Simulation summary

Q: What does LAK give for Al4TiC4 [P-3m1, no. 164]?
A: The DOS within ~0.4 eV of E_F is 0.128 states/eV per atom.

Q: What does PBE give for V2HfMoO8 [Cmmm, no. 65]?
A: The DOS within ~0.4 eV of E_F is 0.477 states/eV per atom, the spin polarization near the Fermi level is 86.78 % and the maximum local spin moment is 1.382 μB.

Task: estimate the r2SCAN+rVV10 result for Os2B3C [Pmn21, no. 31].
Answer: DOS within ~0.4 eV of E_F 0.352 states/eV per atom

Q: What does PBE give for MoCrO4 [Cmm2, no. 35] (-1% uniaxial strain parallel to [100])?
A: The DOS within ~0.4 eV of E_F is 0.287 states/eV per atom, the maximum local spin moment is 2.546 μB, the elastic strain energy is 1.650 meV per atom and the σ (uniaxial, tension positive) is -4.654 GPa.

Task: estimate the rev-vdW-DF2 result for WC2SiO8 [P3, no. 143].
Answer: DOS within ~0.4 eV of E_F 0.364 states/eV per atom

Task: estimate the r2SCAN result for V7WCN5 [Amm2].
Answer: DOS within ~0.4 eV of E_F 0.532 states/eV per atom

Q: What does SCAN give for W3MoGe3Si5 [Cm, no. 8] (uniaxial ε_[001] = +1.6%, ε_⊥ = 0)?
A: The DOS within ~0.4 eV of E_F is 0.140 states/eV per atom.

Task: estimate the LAK result for Ir.
Answer: DOS within ~0.4 eV of E_F 0.921 states/eV per atom